Simulation summary

w-Al$_{0.67}$Sc$_{0.33}$N:(Zn,O) with Zn substituting 2.08% of cations and O substituting 2.08% of anions (zero external stress, single Al$_{31}$Sc$_{16}$ZnN$_{47}$O SQS cell, concerted ferroelectric switching via layered hexagonal geometry) was studied in r²SCAN+rVV10, where its half of the polarisation reversal 2P_s along the c-axis equals 108.0 μC/cm2, its average anion displacement relative to the cations equals 1.031 Å and its effective charge of an anion over its travel equals -3.01 e.
Within HSE06 on r²SCAN geometries, an H atom (neighbours Ga at 1.66 Å (which has 4 O), Ga at 1.99 Å (4 O); nearest O at 2.37 and 2.43 Å) at an O vacancy holding one H (charge 0; as H on metal; the missing O was bonded to 4 Ga; nearest metals Ga at 1.9 Å, Ga at 2.1 Å, Ga at 2.5 Å, Ga at 2.5 Å and Ga at 2.6 Å) in amorphous In-Ga oxide (In:Ga = 1:5) (remark: not checked against measurements; a learned potential made the glass; it may ionize in a larger cell; this form is never the stable one in HSE06) is found to have an A$_{iso}$(¹H) of 90 MHz, a ¹H hyperfine coupling tensor principal component (smallest in magnitude) of 86.0 MHz, a ¹H A-tensor principal value (middle by absolute value) of 87.0 MHz and a ¹H A-tensor principal value (largest by absolute value) of 96.0 MHz.
the reaction Ti(cyclo[CCHCHCHCH])(CH3)2(Cp)* → Ti(CH3)2(Cp)* + cyclo[CCHCHCHCH]* on Si/Ti-terminated Ti5Si3(0001) was studied in harmonic transition-state theory on rev-vdW-DF2 (remark: this method missed its lab check on barriers; the program warned about an electronic state; an adsorbate's ring lies on the surface, and has nearly left its metal), where its base-10 logarithm of the forward reaction rate constant in s⁻¹ at 200 °C equals -0.4, its base-10 logarithm of the forward reaction rate constant in s⁻¹ at 300 °C equals 2.0 and its base-10 logarithm of the forward reaction rate constant in s⁻¹ at 400 °C equals 3.7.
Within HSE06 on r²SCAN geometries, Tl on Si's site at the perfect 60° dislocation in Si (Fd-3m) (Burgers vector 1/2⟨110⟩, line along ⟨110⟩, glide plane (111), core structure: glide set, with a 5/7 ring and its core atoms paired along the line, one defect per 15.4 Å of line) (remark: not checked against measurements) is found to have a lowest-formation-energy charge state in the dislocation core, E$_{F}$ at midgap of -1 e, a most stable charge state in the bulk with the Fermi level at mid-gap of -1 e and a Fermi level above the bulk VBM at which the defect in the bulk changes between charge states 0 and -1 of 0.20 eV.